Within r2SCAN-D4//ωB97X-D3(BJ), an intermediate of the gas-phase ligand exchange In(CH3)3 + Al(CH3)2Cl → In(CH3)2Cl + Al(CH3)3 (singlet, with both the old and the new bonds) (remark: not checked against measurements) is found to have a relative enthalpy ΔH at 298 K (isolated reactants taken as zero) of -89.5 kJ/mol.

the post-reaction complex of the ligand exchange Zn(C₂H₅)₂ + BH₃ → ZnH(C₂H₅) + BH₂CH₂CH₃ in the gas phase (spin-zero state) was studied in r2SCAN-D4//ωB97X-D3(BJ) (remark: not checked against measurements), where its relative enthalpy ΔH at 298 K (isolated reactants taken as zero) equals -166.3 kJ/mol.

an intermediate complex in the gas-phase oxidative addition reaction of Pt(CH₃)₂ with SiH₂Cl₂ yielding Pt(SiH₂Cl)(CH₃)₂Cl (singlet, with both the reactant and the product bonds) was studied in r2SCAN-D4//ωB97X-D3(BJ) (remark: not checked against measurements), where its relative enthalpy ΔH at 298 K (isolated reactants taken as zero) equals -115.0 kJ/mol.

an intermediate of the gas-phase ligand exchange Nb(N(CH3)2)5 + AlH3 → NbH(N(CH3)2)4 + AlH2(N(CH3)2) (singlet, with both the reactant and the product bonds) was studied in ωB97M-V//ωB97X-D3(BJ) (remark: not checked against measurements), where its relative enthalpy ΔH at 298 K (isolated reactants taken as zero) equals -157.0 kJ/mol.

the post-reaction complex of the ligand exchange SiBr₄ + Al(CH₃)₃ → SiBr₃CH₃ + Al(CH₃)₂Br in the gas phase (spin-zero state) was studied in ωB97M-V//ωB97X-D3(BJ) (remark: not checked against measurements), where its relative enthalpy ΔH at 298 K (isolated reactants taken as zero) equals -142.6 kJ/mol.

the reactant complex of the gas-phase insertion InCl3 + SiF2 → In(SiClF2)Cl2 (singlet) was studied in r2SCAN-D4//ωB97X-D3(BJ) (remark: not checked against measurements), where its relative enthalpy ΔH at 298 K (isolated reactants taken as zero) equals -56.6 kJ/mol.

Within PW6B95-D3(BJ)//ωB97X-D3(BJ), the post-reaction complex of the ligand exchange Ta(CH₃)₃Cl₂ + BH₃ → TaH(CH₃)₂Cl₂ + BH₂CH₃ in the gas phase (spin-zero state) (remark: not checked against measurements) is found to have a relative enthalpy ΔH at 298 K (isolated reactants taken as zero) of -160.4 kJ/mol.

Within ωB97M-V//ωB97X-D3(BJ), an intermediate of the gas-phase ligand exchange Ir(C2H4)2Cp + AlCl3 → Ir(C2H4)2Cl + AlCpCl2 (singlet, with both the old and the new bonds) (remark: not checked against measurements) is found to have a relative enthalpy ΔH at 298 K (isolated reactants taken as zero) of -0.8 kJ/mol.